Simulation summary

[DFT-r2SCAN] scheelite-type lead tungstate (I41/a), (0 0 1) slab, 11.9 Å film: surface energy = 0.35 J/m²
[DFT-PBEsol] In2AlGaPAs3 (Pmm2): volume = 24.7 Å³ per atom
[DFT-r2SCAN] TiV3O8 (P2/m): density of states within about 0.4 eV of the Fermi level = 0.389 states/eV per atom, spin polarisation near the Fermi level = 99.52 %, largest spin moment on one atom = 0.998 μB
[DFT-PBEsol] Zn2SSe (P-4m2), substitutional silver on the zinc site (Ag_Zn) (next to 4 S), 1 in 16: lattice constant a = 3.885 Å, lattice constant c = 11.09 Å, mean distance from the doped site to its 4 nearest neighbours = 2.463 Å, change in volume per atom = 0.759 %